Calculated properties

DFT-r2SCAN run on In₆HgTe₄(110) surface (No. 2), 12.1 Å slab finished: work function φ = 4.43 eV
DFT-HSE06 run on Y₂MnGa₃(101̄0) surface (No. 194), 4.8 Å slab finished: work function φ = 3.09 eV
DFT (LDA) run on Au3InSbBi (P21/m), (100) surface, 14.8 Å film finished: work function φ = 4.46 eV
DFT (LDA) run on Mg4Zr5 (I4/mmm), (100) surface, 4.7 Å film finished: work function φ = 3.60 eV
GAM run on Sc₂Mn₂Ga₂C(100) surface (No. 12), 13.0 Å slab (remark: doubtful) finished: work function φ = 3.84 eV
rev-vdW-DF2 run on PtIn5 (I4/mcm), (100) surface, 7.0 Å film finished: work function φ = 4.22 eV
HISS run on Mg2HfGa5 (I4/mmm), (100) surface, 8.0 Å film finished: work function φ = 4.20 eV
HSE12s run on LaTiGe(100) surface (No. 129), 4.1 Å slab finished: work function φ = 2.60 eV
DFT-PBEsol run on Zr₂Zn₃(100) surface (No. 43), 9.3 Å slab finished: work function φ = 3.85 eV
DFT-PBEsol run on FeCo4 (I4/m), (110) surface, 13.2 Å film finished: work function φ = 4.51 eV
PBEsol+D3(BJ) run on hcp Au (P63/mmc), (11-20) surface, 8.6 Å film (remark: doubtful: the k-mesh, or the interpolation on it, may be too coarse) finished: work function φ = 5.10 eV; vs experiment: Au (phase not stated): work function 4.89 eV (average over surfaces)
r2SCAN+D3(BJ)-ATM run on ZrNbSn(001) surface (No. 139), 15.4 Å slab finished: work function φ = 3.51 eV